Simulation summary

K3NiO2 (P41212, tetragonal), Ag_Ni defect, site fraction 1/4 / PBEsol+DMFT / largest paramagnetic-state d-shell local moment at long times: 1.043 μ_B / maximum instantaneous local moment of a d shell: 1.192 μ_B
FeRu2Sn3 (Imma, orthorhombic) / PBEsol+DMFT / largest paramagnetic-state d-shell local moment at long times: 2.527 μ_B / maximum instantaneous local moment of a d shell: 2.723 μ_B
ZrTiCu, slab model of the (110) surface, roughly 9 Å in thickness, outermost Cu sites occupied by Au / PBEsol+DMFT / largest paramagnetic-state d-shell local moment at long times: 0.521 μ_B / maximum instantaneous local moment of a d shell: 1.740 μ_B / quasiparticle mass renormalisation: 1.181
Ti3CrCN3 (R3m), Sn substituting for Ti (site 1 of 3), 16.7% Sn / PBEsol+DMFT / largest paramagnetic-state d-shell local moment at long times: 2.359 μ_B / maximum instantaneous local moment of a d shell: 2.719 μ_B
YMnSi (Pnma, orthorhombic) / PBEsol+DMFT / largest paramagnetic-state d-shell local moment at long times: 3.246 μ_B / maximum instantaneous local moment of a d shell: 3.461 μ_B
CuTi4InSe8 (I-4m2, tetragonal), neutral V_Se defect (next to 1 In and 3 Ti), 28 atoms/cell / PBEsol+DMFT / largest paramagnetic-state d-shell local moment at long times: 0.629 μ_B / maximum instantaneous local moment of a d shell: 1.600 μ_B
Zr3VSe8 (R-3m, rhombohedral), free-standing 2D crystal, 2 layers thick / PBEsol+DMFT / largest paramagnetic-state d-shell local moment at long times: 1.320 μ_B / maximum instantaneous local moment of a d shell: 2.079 μ_B / quasiparticle mass renormalisation: 2.078
Ti3Si2 (P4/mbm, tetragonal) / PBEsol+DMFT / largest paramagnetic-state d-shell local moment at long times: 0.195 μ_B / maximum instantaneous local moment of a d shell: 1.648 μ_B / quasiparticle mass renormalisation: 1.182